Computed values

Task: estimate the r²SCAN result for a disordered solid solution of Ta0.75Cr2.25B4 (Immm, orthorhombic).
Answer: avg. NN spacing (Cr–B) 2.29 angstrom and avg. NN spacing (Ta–B) 2.34 angstrom

Q: What does r²SCAN give for a disordered solid solution of Y0.25La0.75NbO4 (C2/c, monoclinic)?
A: The avg. NN spacing (La–O) is 2.50 angstrom and the avg. NN spacing (Y–O) is 2.40 angstrom.

Task: estimate the r²SCAN result for a disordered solid solution of Ti0.75Al0.25B2 (P6/mmm, hexagonal).
Answer: avg. NN spacing (Al–B) 2.37 angstrom and avg. NN spacing (Ti–B) 2.38 angstrom

Q: What does r2SCAN+rVV10 give for a random alloy of LaCo0.5Ru0.5Si (P4/nmm)?
A: The avg. NN spacing (Co–Si) is 2.34 angstrom and the avg. NN spacing (Ru–Si) is 2.39 angstrom.

Task: estimate the r²SCAN result for a disordered solid solution of Mg0.267Cd0.733CN2 (R-3m, rhombohedral).
Answer: avg. NN spacing (Cd–N) 2.37 angstrom and avg. NN spacing (Mg–N) 2.22 angstrom

Task: estimate the r2SCAN+U result for a random alloy of CaV0.5Sn0.5O3 (Pnma).
Answer: avg. NN spacing (V–O) 1.96 angstrom and avg. NN spacing (Sn–O) 2.05 angstrom

Task: estimate the r²SCAN result for a disordered solid solution of Hf0.75Ti0.25 (P6_3/mmc, hexagonal).
Answer: mean nearest-neighbour Ti–Ti distance 3.05 angstrom, avg. NN spacing (Ti–Hf) 3.09 angstrom and mean nearest-neighbour Hf–Hf distance 3.12 angstrom

Task: estimate the r²SCAN result for a disordered solid solution of Tc0.067Si0.933C (F-43m, cubic).
Answer: avg. NN spacing (Si–C) 1.89 angstrom and avg. NN spacing (Tc–C) 2.02 angstrom

Task: estimate the r²SCAN result for a disordered solid solution of Nb1.5Zr1.5Zn3N (Fd-3m, cubic).
Answer: avg. NN spacing (Zr–N) 2.23 angstrom and avg. NN spacing (Nb–N) 2.18 angstrom

Q: What does r2SCAN+U give for a random alloy of CaV0.5Sc1.5O4 (P21/c)?
A: The avg. NN spacing (V–O) is 2.07 angstrom and the avg. NN spacing (Sc–O) is 2.12 angstrom.

Q: What does r²SCAN give for a random alloy of Co2Mn0.5Ti0.5Sn (Fm-3m)?
A: The avg. NN spacing (Co–Mn) is 2.61 angstrom and the avg. NN spacing (Co–Ti) is 2.59 angstrom.

Task: estimate the r²SCAN result for a disordered solid solution of V0.5Fe0.5Pd3 (Pm-3m, cubic).
Answer: avg. NN spacing (Fe–Pd) 2.74 angstrom and avg. NN spacing (V–Pd) 2.73 angstrom

Q: What does r2SCAN+rVV10 give for a disordered solid solution of Sn0.255Pb0.745S (Fm-3m, cubic)?
A: The avg. NN spacing (Pb–S) is 2.97 angstrom and the avg. NN spacing (Sn–S) is 2.93 angstrom.

Task: estimate the r2SCAN+rVV10 result for a disordered solid solution of CuGaTeSe (I-42d, tetragonal).
Answer: avg. NN spacing (Cu–Te) 2.54 angstrom, avg. NN spacing (Cu–Se) 2.42 angstrom, avg. NN spacing (Ga–Te) 2.61 angstrom and avg. NN spacing (Ga–Se) 2.46 angstrom

Q: What does r2SCAN+U give for a disordered solid solution of YCo0.75V0.25O3 (Pnma, orthorhombic)?
A: The avg. NN spacing (V–O) is 1.95 angstrom and the avg. NN spacing (Co–O) is 1.98 angstrom.

Q: What does r²SCAN give for a disordered solid solution of MgSiAs1.5P0.5 (I-42d, tetragonal)?
A: The avg. NN spacing (Mg–P) is 2.56 angstrom, the avg. NN spacing (Mg–As) is 2.61 angstrom, the avg. NN spacing (Si–P) is 2.27 angstrom and the avg. NN spacing (Si–As) is 2.35 angstrom.

Task: estimate the r²SCAN result for a disordered solid solution of Ta0.5Cr0.5B2 (P6/mmm, hexagonal).
Answer: avg. NN spacing (Cr–B) 2.37 angstrom and avg. NN spacing (Ta–B) 2.40 angstrom

Task: estimate the r²SCAN result for a disordered solid solution of YAu0.267Mg0.733 (Pm-3m, cubic).
Answer: avg. NN spacing (Y–Mg) 3.29 angstrom and avg. NN spacing (Y–Au) 3.16 angstrom

Task: estimate the r²SCAN result for a disordered solid solution of TiGa0.5Al0.5 (P4/mmm, tetragonal).
Answer: avg. NN spacing (Ti–Al) 2.82 angstrom, avg. NN spacing (Ti–Ga) 2.81 angstrom, mean nearest-neighbour Al–Al distance 2.79 angstrom, avg. NN spacing (Al–Ga) 2.79 angstrom and mean nearest-neighbour Ga–Ga distance 2.83 angstrom

Q: What does r2SCAN+rVV10 give for a disordered solid solution of Cu2Ge0.467Sn0.533Te3 (Imm2, orthorhombic)?
A: The avg. NN spacing (Ge–Te) is 2.66 angstrom and the avg. NN spacing (Sn–Te) is 2.81 angstrom.

Q: What does r²SCAN give for a random alloy of InN0.938As0.062 (P63mc)?
A: The avg. NN spacing (In–N) is 2.17 angstrom and the avg. NN spacing (In–As) is 2.51 angstrom.

Task: estimate the r²SCAN result for a disordered solid solution of SrGe0.5Si0.5O3 (C2/c, monoclinic).
Answer: avg. NN spacing (Si–O) 1.63 angstrom and avg. NN spacing (Ge–O) 1.75 angstrom

Q: What does r2SCAN+U give for a disordered solid solution of SrGe0.25V0.75O3 (Pm-3m, cubic)?
A: The avg. NN spacing (V–O) is 1.93 angstrom and the avg. NN spacing (Ge–O) is 1.90 angstrom.

Task: estimate the r²SCAN result for a disordered solid solution of Cr0.75Fe0.25 (Im-3m, cubic) (remark: One of its two starts of the spins gave no result, and may have been far lower, so its energies are only upper limits).
Answer: mean nearest-neighbour Fe–Fe distance 2.56 angstrom, avg. NN spacing (Fe–Cr) 2.54 angstrom and mean nearest-neighbour Cr–Cr distance 2.55 angstrom